Simulation summary

LAK ΔSCF on r2SCAN geometries run on InGaZnO₄ in a low-density amorphous state at 5.24 g/cm³, In atom (neighbours O at 2.07, 2.14, 2.16, 2.20, 2.28 and 2.60 Å; nearest metal Ga at 2.88 Å; 3.92 Å from the defect) at an O vacancy (charge +2; the missing O was bonded to 1 In, 1 Ga and 1 Zn; nearest metals Zn at 2.2 Å, Ga at 3.0 Å, Zn at 3.4 Å, In at 3.4 Å and Zn at 3.4 Å) (remark: not checked against measurements; a learned potential made the glass; the structure isn't a minimum in HSE06; includes a lasting rearrangement of the glass; without the cell's charged background, about 0.2 eV higher per unit of positive charge) finished: In 3d chemical shift in binding energy, referenced to the average of all In sites in the defect-free film = 0.39 eV
HSE06 run on zinc-blende GeSi, carbon interstitial defect, an ordered alloy, charge -1, spin 1/2, about Cs symmetry, nucleus: Si with 4 Ge at 2.40 to 2.49 Å, 5.86 Å from the atom with the most spin (remark: the isotropic part lacks core polarization) finished: isotropic hyperfine interaction with the ²⁹Si nucleus = -76.0 MHz, anisotropic ²⁹Si hyperfine constant b (A∥ = a + 2b) = -4.67 MHz
r2SCAN+rVV10 run on aniline adsorbed on amorphous Al2O3 with 7.2 F per nm², molecular adsorption, coverage 0.90 nm⁻² (remark: one small patch, and a learned potential made the glass; the surface is metastable, as it has a lower form; a bond of the surface opens) finished: Bader net charge on the adsorbed molecule or its fragments = 0.07 e, adsorption-induced vacuum level shift = -0.74 eV
scalar-relativistic LDA run on pair of neutral Sc and Mo atoms in vacuum, lowest electronic state found, relative to the separated-atom limit (remark: not checked against measurements) finished: interatomic potential energy U(r) at r = 0.25 Å = 9222.1 eV, interatomic potential energy U(r) at r = 0.3 Å = 6120.5 eV, interatomic potential energy U(r) at r = 0.35 Å = 4166.6 eV, interatomic potential energy U(r) at r = 0.4 Å = 2881.0 eV, interatomic potential energy U(r) at r = 0.45 Å = 2063.6 eV, interatomic potential energy U(r) at r = 0.5 Å = 1518.6 eV
harmonic transition-state theory on rev-vdW-DF2 run on dissociation of adsorbed cyclo[C(C(CH)(CH₂))CCHC(CH₂)CHCH] into cyclo[C(C(C)(CH₂))CCHC(CH₂)CHCH]* and H* on Ru(101̄5) (remark: this method missed its lab check on barriers) finished: 200 °C forward rate constant, log10(k/s⁻¹) = 5.5, 300 °C forward rate constant, log10(k/s⁻¹) = 6.9, 400 °C forward rate constant, log10(k/s⁻¹) = 8.0, log10(k_rev/s⁻¹) at 300 °C, per site at unit coverages = 3.9
HSE06 run on amorphous Al₂O₃/amorphous InGaZn₄O₇ heterostructure, Al atom (bonded to 4 O at 1.75 to 1.83 Å; 1.5 Å into the amorphous Al2O3 from the interface) in a stack (remark: one small model of the interface) finished: aluminum partial atomic charge (IAO scheme, ground state) = 1.29 e
PBEsol + Boltzmann transport with a constant mean free path run on tetragonal CaCu₂Ge₂ (space group I4/mmm), r2SCAN-optimized geometry (remark: not checked against measurements) finished: transverse orbital magnetoresistance Δρ/ρ at Bλ = 100 T nm (averaged over three axes) = 0.66 %, transverse orbital magnetoresistance Δρ/ρ at Bλ = 1000 T nm (averaged over three axes) = 22 %, relative resistivity change from orbital motion in a longitudinal magnetic field, averaged over three axes at Bℓ = 100 T nm = 0.22 %, relative resistivity change from orbital motion in a longitudinal magnetic field, averaged over three axes at Bℓ = 1000 T nm = 8.1 %
LAK on r2SCAN geometries run on In-Ga-Zn oxide (amorphous, 1:1:2 metal atomic ratio), In atom (bonded to 4 O and 1 H; to 4 O without the defect; 1.97 Å from the defect) at interstitial H (charge -1; as H on metal; nearest metals Zn at 1.7 Å, In at 2.0 Å, Zn at 2.5 Å, Ga at 3.1 Å and Zn at 3.1 Å) (remark: such values missed their lab check, which had only other elements; a learned potential made the glass; usually not the lowest form at this charge; the sign means little, as η is near 1) finished: quadrupole coupling constant C_Q of ¹¹⁵In = 204 MHz